crystal & space group & system & method & result \\
\hline
delafossite CuInO2 & R-3m & +1% uniaxial strain along [0001], other dimensions held & r²SCAN-L & strain energy E$_s$ 1.010 meV/atom; uniaxial tensile stress (negative in compression) 3.134 GPa \\
Ag$_2$CdGeS$_2$Te$_2$ & Fmm2 & - & SCAN+rVV10 & volume 26.7 Å³/atom \\
NaRhF6 & R-3 & -2.4% biaxial strain in the (0001) plane, other dimensions held & r²SCAN+D3(BJ) & DOS within ~0.2 eV of E$_F$ 0.669 states/eV per atom; spin polarization near the Fermi level -100 %; largest local magnetic moment (spin contribution) 1.093 Bohr magnetons; strain energy E$_s$ 2.073 meV/atom; mean in-plane stress σ$_∥$ (positive = tensile) -1.239 GPa \\
RuO$_4$ (ruthenium tetroxide) & C2/c & at 3 GPa & HSE06+D3 & computed E$_g$ 3.64 eV \\
Cs$_2$SnCl$_3$Br & I4mm & - & r²SCAN & computed minimum direct band gap 1.754 eV \\
Ni$_6$InSb & P-6m2 & - & PBEsol+SOC & DOS within ~0.4 eV of E$_F$ 0.899 states/eV per atom \\
Ca$_3$Sb$_2$S$_4$Te$_2$ & R-3m & biaxial ε$_∥$ = +0.75%, (0001) plane & r²SCAN+D3(BJ) & wavenumber of the lowest-lying optical phonon at the Brillouin zone centre (negative if imaginary) 24.79 cm⁻¹ \\
NaBrF$_2$ & P6$_3$/mmc & -0.5% axial strain in the [0001] direction & BEEF-vdW & computed E$_g$ 1.60 eV \\
Ti$_2$ZrMo$_2$ & R-3m & - & MACE-MPA-0 (machine-learned potential) & wavenumber of the lowest-lying optical phonon at the Brillouin zone centre (negative if imaginary) 137.6 cm⁻¹ \\
In2Ga3P3Te3 & Pmm2 & - & GGA-PBEsol & formation energy per atom -0.28 eV/atom \\
ScCuIn & F-43m & - & r²SCAN & electron mean free path λ (300 K) 3.625 nm \\
Mo5Ir & Cmmm & - & r²SCAN+SOC & formation energy per atom 0.08 eV/atom \\
In$_2$Ga$_2$S$_5$Se & C2 & - & r²SCAN & hole effective mass m$_h$* harmonically averaged over directions 0.716 m_0 \\
ZnAlPO & Pca21 & - & HSE & computed E$_g$ 2.27 eV \\
AuAg$_4$ & I4/m & at 10 GPa & GGA-PBEsol & computed E$_g$ 0.00 eV \\
Pb$_2$CdI$_6$ & P-31m & (0001)-plane biaxial strain: -2.25%, cell clamped out of plane & rVV10 & strain energy E$_s$ 5.866 meV/atom; mean in-plane stress σ$_∥$ (positive = tensile) -1.069 GPa \\